crystal, symmetry, theory, result
calcium peroxide, C2/c, DFT-HSE06, theoretical energy band gap 5.32 eV
Al₄V₂O₉, P-3c1, DFT-HSE06, average volume per atom 9.0 Å³ per atom
PTFE, Pnma, DFT-r2SCAN, clamped-ion permittivity ε_∞ computed with the r2SCAN functional 2.10
Ru₂AlGe, Fm-3m, DFT-r2SCAN, bulk modulus K 234 GPa
LiLa₂YTa₂O₈F₄, P-1, DFT-r2SCAN, E_form -3.69 eV per atom
TiSbTe, Immm, DFT-r2SCAN, bulk modulus K 78 GPa
Pb2GeO6, Pbcn, DFT-r2SCAN, E_form -1.25 eV per atom
Ta₃O₇I, Cmcm, DFT-r2SCAN, net spin moment 0.00 μB/atom